Simulation summary

vdW-DF3-opt1 gives Au₄Zn in I4/mmm a density of states within about 0.2 eV of the Fermi level of 0.280 states/eV per atom.

HSE12s gives Ti5Ta in P-62m (-2.4% uniaxial strain along [0001]) a density of states within about 0.2 eV of the Fermi level of 0.937 states/eV per atom, an energy relative to the unstrained cell of 7.039 meV/atom and a uniaxial stress, positive in tension of -5.353 GPa.

LDA predicts that PdAuIn4 in P4/mmm has a density of states within about 0.2 eV of the Fermi level of 0.348 states/eV per atom.

HSEsol gives CuAl2-type Ta2Ni in I4/mcm a density of states within about 0.2 eV of the Fermi level of 0.684 states/eV per atom.

r2SCAN gives Mn₃CoNi₄ in P4/mmm (-1.5% biaxial strain in the (001) plane) a density of states within about 0.2 eV of the Fermi level of 0.519 states/eV per atom, a spin polarisation near the Fermi level of -42.14 % and a largest spin moment on one atom of 3.512 μB.

HSE06 gives Ni5Mn2Sb in I4/mmm a density of states within about 0.2 eV of the Fermi level of 0.323 states/eV per atom and a largest spin moment on one atom of 4.102 μB.

LDA predicts that Ti₃Mo₅ in P4/mmm (-1.2% biaxial strain in the (110) plane) has a density of states within about 0.2 eV of the Fermi level of 1.054 states/eV per atom.

OFR2 gives Rb₂LiCdF₆ in Fm-3m a density of states within about 0.2 eV of the Fermi level of 0.740 states/eV per atom.

r2SCAN predicts that Hg9Li in Pmmm (on the lattice of Ag9Li) (remark: doubtful) has a density of states within about 0.2 eV of the Fermi level of 0.281 states/eV per atom.

LDA gives Ge₄SSeTe₂ in I-42m a density of states within about 0.2 eV of the Fermi level of 0.415 states/eV per atom.

SCAN predicts that A15 Cr₃Ru (remark: doubtful: the average over energy may be far from the value at the Fermi level itself, and can even change the other way) has a density of states within about 0.2 eV of the Fermi level of 1.221 states/eV per atom.

PBEsol predicts that Np₃Tl in Pm-3m has a density of states within about 0.2 eV of the Fermi level of 3.364 states/eV per atom, a mean Fermi velocity of 1.313 10⁵ m/s, a spin polarisation near the Fermi level of 55.94 % and a largest spin moment on one atom of 3.664 μB.